Computed values

PBEsol on HSE06 geometries predicts that Si on Ga's site next to a vacancy of Ga in wurtzite GaN [P63mc] (charge +1, spin 3/2, about C1 symmetry, nucleus: Ga with 4 N at 1.93 to 1.94 Å, 1.93 Å from the atom with the most spin) (remark: a state with opposed spins is lower; the ground state is unsure) has a nuclear quadrupole coupling constant (NQCC) of gallium-69 of 9.57 MHz and a ∫(ρ↑ − ρ↓) dV over the atom's Voronoi cell of 0.000 electrons.

DD-PBE0 on HSE06 geometries predicts that interstitial O in β-Ga2O3 [C2/m] (charge -1, spin 1/2, about Ci symmetry, nucleus: Ga with 6 O at 1.93 to 2.15 Å, 2.53 Å from the atom with the most spin, mean of 2 alike) (remark: this charge is never the stable one) has a nuclear quadrupole coupling constant (NQCC) of gallium-69 of 20.4 MHz and a ∫(ρ↑ − ρ↓) dV over the atom's Voronoi cell of -0.005 electrons.